formula	space group	case	method	remark	surface energy [J/m2]
(001)-oriented Ta$_2$NbSe$_2$S$_4$ surface	Cm	-	vdW-DF3-opt2	-	0.20
In2Bi	P63/mmc	(0001) surface	r2SCAN+rVV10	-	0.50
(11$\bar{2}$6)-oriented Bi$_2$AsSe surface	R$\bar{3}$m	-	r2SCAN+rVV10	-	0.32
(11$\bar{2}$3)-oriented Nb$_3$Mo$_3$Al$_2$ surface	R32	-	r²SCAN	-	2.54
(210)-oriented ScNi$_2$Ga surface	Fm$\bar{3}$m	no spin	r2SCAN+rVV10	-	2.12
(001)-oriented α-Zr$_5$Si$_4$ surface	-	-	r²SCAN	-	2.03
(130)-oriented SrRhSn$_4$ surface	Cmcm	-	RPBE	-	0.42
(10$\bar{1}$1)-oriented Pd$_8$Ge$_2$As surface	R$\bar{3}$c	-	r²SCAN	-	1.30
BeSnP2	I-42d	(211) surface	r²SCAN	may be polar	1.03
trigonal ErPd3Zn2(01-12)	P-3m1	-	r²SCAN	-	1.16
(211)-oriented ScZr$_2$Bi surface	I$\bar{4}$	-	r²SCAN	-	1.22
(0001)-oriented ZrNCl surface	R$\bar{3}$m	-	r2SCAN+D4	-	0.09
(101)-oriented CePtSi surface	I4$_1$md	-	r²SCAN	-	1.36
(10$\bar{1}$1)-oriented KBiS$_2$ surface	R$\bar{3}$m	-	r2SCAN+rVV10	-	0.46
(101)-oriented AgCdInSe$_3$ surface	Cc	-	r2SCAN+rVV10	-	0.48
(0001)-oriented Sc$_4$InN$_3$ surface	P6$_3$/mmc	-	r2SCAN+rVV10	-	1.91
MgSnAsP	I212121	(103) surface	r2SCAN+rVV10	may be polar	0.92
(100)-oriented Ag$_{16}$HgZn$_7$Si$_8$Se$_{32}$ surface	I$\bar{4}$	-	r²SCAN	-	0.81
(10$\bar{1}$2)-oriented Zr$_7$Pt$_3$ surface	P6$_3$mc	-	r²SCAN	-	1.77
Fe2Co3Si	P-3m1	(11-20) surface	r²SCAN	-	2.47
MgTi2O4	R3m	(01-12) surface	r²SCAN	-	1.37
(11$\bar{2}$6)-oriented Nb$_6$Zn$_7$ surface	R$\bar{3}$m	-	r²SCAN	-	2.17
(0001)-oriented In$_2$HfF$_6$ surface	P$\bar{3}$m1	-	r²SCAN	-	0.07
(10$\bar{1}$7)-oriented SrPm$_4$S$_5$ surface	R$\bar{3}$m	-	r²SCAN	-	0.77